When Te-site Bi (Bi(Te)) in Ag₂SnSTe₂ (Cm) (1/12 substitution) is calculated with PBEsol, the theoretical energy separation between the highest filled and lowest empty states is 0.000 eV.
When Pt-site In (In(Pt)) in platinous sulfide (P4₂/mmc) (1/16 substitution) is calculated with r2SCAN, the substitution energy is 0.24 eV.
When a (010) film of CaO3 (about 9 Å thick, with Se for the outermost O) is calculated with HSE06, the electron affinity is 3.61 eV.
When RuNiCu2 (R3m) is calculated with PBEsol, the C13 is 127.8 GPa, the C33 is 359.8 GPa, the C44 is 78.05 GPa, the VRH Poisson's ratio is 0.319, the longitudinal wave speed cL in a polycrystal is 5.751 km/s and the transverse sound velocity vt of the polycrystalline aggregate is 2.963 km/s.
We ran PBEsol+SOC on vanadium-site In (In(V)) in TaVO₅ (Pnma) (1/4 substitution) and found that its cell spin magnetic moment is 2.003 Bohr magnetons, its largest local spin magnetic moment μ_spin is 0.458 Bohr magnetons and its maximum on-site orbital magnetic moment (absolute value) is 0.003 Bohr magnetons.
When a neutral Fe vacancy defect (Vac(Fe)) (next to 8 Fe) in Fe₈Co (I4/mmm) (Fe-rich limit, 27-atom supercell) is calculated with GAM (remark: doubtful: it includes the strain energy of another functional's geometry), the defect formation energy is 2.62 eV.
We ran PBEsol+SOC on a (001)-oriented slab of CoNi₂Al₂ (around 7 Å in thickness, indices relative to the ordered structure's axes, outermost Ni exchanged for Ag) and found that its DOS within ~0.2 eV of EF is 0.364 states/eV per atom, its largest local spin magnetic moment μ_spin is 0.338 Bohr magnetons and its maximum on-site orbital magnetic moment (absolute value) is 0.011 Bohr magnetons.
When Au substituting for Ti in 1T-TiSe2 (P-3m1) (1 in 9) is calculated with rVV10, the substitution energy is 4.13 eV.